First-principles data

Calculations on Ta at a substitutional site (site 2 of 2) in 4H-elemental silver (1 out of 36) with LDA yield a density of states within about 0.4 eV of the Fermi energy of 0.364 states/eV per atom.
With PBEsol, we obtain for As on the Ti site in Ti2Ag (#139) (1 out of 18) a density of states within about 0.4 eV of the Fermi energy of 0.846 states/eV per atom.
Calculations on Hf4RuCo (P4/mmm) with PBEsol yield a density of states within about 0.4 eV of the Fermi energy of 1.048 states/eV per atom, a spin polarization around the Fermi energy of -3.31 % and a max. atomic spin moment ms of 0.298 Bohr magnetons.
With optB86b-vdW, we obtain for dinickel boride (#62) a density of states within about 0.4 eV of the Fermi energy of 0.588 states/eV per atom.
With LDA, we obtain for Zn on the Co site (site 1 of 7) in Co7Pd4Ni3 (#156) (with 14.3% zinc) a density of states within about 0.4 eV of the Fermi energy of 1.214 states/eV per atom, a spin polarization around the Fermi energy of -60.10 %, a net spin magnetic moment per cell of 13.32 Bohr magnetons and a max. atomic spin moment ms of 1.862 Bohr magnetons.
With SCAN, we obtain for AuCu6Ga (#187) a density of states within about 0.4 eV of the Fermi energy of 0.266 states/eV per atom.
Calculations on a neutral missing Ir atom in Zr3Ti2Ir3 (#193) (periodic cell with 32 atoms) with r²SCAN+SOC yield a density of states within about 0.4 eV of the Fermi energy of 0.968 states/eV per atom.
Calculations on P on the Sn site (site 1 of 2) in ordered Sn0.2Ge0.6Si0.2 (#160) (1 out of 6) with PBEsol (remark: doubtful: it relaxed to a cell whose proportions differ from the given one's by over 8%) yield a density of states within about 0.4 eV of the Fermi energy of 0.182 states/eV per atom.
With r²SCAN+D3(BJ), we obtain for Cs2TaBr2I4 (#12) a density of states within about 0.4 eV of the Fermi energy of 0.698 states/eV per atom.
Calculations on Pt on the Ni site in TiNi2Cu (#123) (with 6.25% platinum) with r²SCAN+SOC yield a density of states within about 0.4 eV of the Fermi energy of 0.468 states/eV per atom.
With BEEF-vdW, we obtain for N substituting for C (next to 6 Ta) in Zr2Ta2MoC5 (C2/m) (1 in 15) a density of states within about 0.4 eV of the Fermi energy of 0.261 states/eV per atom.
With PBEsol, we obtain for MnCd6 (#63) a density of states within about 0.4 eV of the Fermi energy of 0.515 states/eV per atom, a spin polarization around the Fermi energy of -41.96 % and a max. atomic spin moment ms of 3.251 Bohr magnetons.
Calculations on Sb on the Pd site in CsCl-type PdIn (1 out of 16) with HSE06 yield a density of states within about 0.4 eV of the Fermi energy of 0.269 states/eV per atom.
Calculations on vanadium on the Al site (site 1 of 3) in WAl5 (#182) (1 out of 40) with PBEsol yield a density of states within about 0.4 eV of the Fermi energy of 0.263 states/eV per atom.
Calculations on In5N2As3 (#8) with HSE06 yield a density of states within about 0.4 eV of the Fermi energy of 0.025 states/eV per atom.
With HSE06, we obtain for Ti4AlC2O (#38) a density of states within about 0.4 eV of the Fermi energy of 0.274 states/eV per atom.